Simulation summary

1. CaMg5As4 (P-3m1, no. 164): r2SCAN reciprocal of the direction-averaged inverse hole effective mass 0.270 m0
2. Hg3Mg3Se5Te (P3m1): TASK reciprocal of the direction-averaged inverse hole effective mass 0.338 m0
3. ZrHf2O6 (Cm): OFR2 reciprocal of the direction-averaged inverse hole effective mass 2.707 m0
4. KLiNb2O6 (R3m, no. 160): r2SCAN+D3(BJ)-ATM reciprocal of the direction-averaged inverse hole effective mass 1.586 m0
5. HgZn5Se2Te4 (P3m1, no. 156): PBEsol (remark: doubtful: the gap is so narrow that the bands may be inverted) reciprocal of the direction-averaged inverse hole effective mass 0.131 m0
6. CaTa2O6 (C2/m, no. 12): r2SCAN (remark: doubtful) reciprocal of the direction-averaged inverse hole effective mass 1.420 m0
7. CsLaTi2O6 (C2/m, no. 12): SCAN (remark: doubtful) reciprocal of the direction-averaged inverse hole effective mass 1.571 m0
8. In2S2Se (Imm2, no. 44): HLE16 (remark: doubtful) reciprocal of the direction-averaged inverse hole effective mass 1.554 m0
9. ScAgS2 (P-3m1, no. 164): BEEF-vdW reciprocal of the direction-averaged inverse hole effective mass 0.407 m0, Voigt–Reuss–Hill shear modulus 12.97 GPa, E_VRH 36.48 GPa, C11 114.1 GPa, C12 45.62 GPa
10. K2Zn2PAs (P-6m2, no. 187): r2SCAN reciprocal of the direction-averaged inverse hole effective mass 0.173 m0
11. CsKH2I4 (I422): PBEsol reciprocal of the direction-averaged inverse hole effective mass 0.812 m0, Voigt–Reuss–Hill shear modulus 3.65 GPa, E_VRH 9.72 GPa, C11 14.97 GPa, C12 12.27 GPa
12. Ba2Al2O5 (I-42m): PBEsol (remark: doubtful: two programs disagree under PBEsol) reciprocal of the direction-averaged inverse hole effective mass 2.274 m0
13. Mg3Cd4S5Se2 (R3m): LDA reciprocal of the direction-averaged inverse hole effective mass 0.419 m0
14. MgCdHg2S4 (I-42m, no. 121): PBEsol reciprocal of the direction-averaged inverse hole effective mass 0.244 m0, Voigt–Reuss–Hill shear modulus 16.50 GPa, E_VRH 45.33 GPa, C11 72.74 GPa, C12 54.59 GPa
15. CdZn3W4O16 (P2, no. 3): r2SCAN (remark: doubtful) reciprocal of the direction-averaged inverse hole effective mass 1.144 m0
16. half-Heusler TaPtGa: SCAN (remark: doubtful) reciprocal of the direction-averaged inverse hole effective mass 0.482 m0